Computed values

Measurements on SiO2 (amorphous) find a mean surface energy of 0.259 J/m² (296 K, heat of solution). At the PBEsol level, the α-cristobalite SiO2 (101) surface (12.3 Å thick layer) shows a γ_surf of 0.6 J/m².
According to r²SCAN, Rh substituting for In in L12 Pt3In (space group Pm-3m) (1 in 8) has a density of electronic states g(E) within roughly 0.4 eV on either side of the Fermi level of 0.834 states/eV per atom.
At the r2SCAN+SOC level, the (010) surface of TiRu6Al5 (space group Cmmm) (12.7 Å film) (remark: doubtful: it includes the strain energy of another functional's geometry) shows a γ_surf of 2.4 J/m².
According to PET-MAD-S 1.6 (machine-learned potential), Te substituting for At (22-fold site) in BaH2At (space group Cm) (1 in 8) (remark: doubtful) has a substitutional energy of 1.3 eV.
At the PBEsol level, the (010) surface of Mg2Si (space group Pnma) (8.3 Å film) shows a γ_surf of 0.9 J/m².
According to HISS, the (101) surface of Nb2Co2In (space group P4/mbm) (8.4 Å film) (remark: doubtful: it includes the strain energy of another functional's geometry) has a γ_surf of 2.2 J/m².
At the PBEsol+DMFT level, Mn1 Zn4 Zr1 (space group F-43m) shows a largest long-lived d-shell local moment in the paramagnetic state of 2.145 μB and a largest instantaneous d-shell magnetic moment of 2.834 μB.
According to PBEsol, Zn_Mn in Mn (space group Fm-3m) (site fraction 1/27) has a substitutional energy of 0.4 eV.